Computed values

When RbTe6 (space group C2/c) is calculated with r²SCAN+rVV10, the magnetic moment is 0.00 Bohr magnetons per atom.